Computed values

| formula | space group | case | method | remark | core-level Mo 3d binding-energy shift (relative to the perfect crystal) [eV] |
|---|---|---|---|---|---|
| 2H-MoS2 | P63/mmc | F on S's site next to N on S's site, 2H polytype, at the measured lattice, charge 0, atom: Mo with 1 N at 1.98 Å, 1 F at 2.27 Å and 4 S at 2.39 to 2.40 Å, 2.0 Å from the defect | PBEsol ΔSCF on r2SCAN geometries | such values missed their lab check, which had only other elements | 0.31 |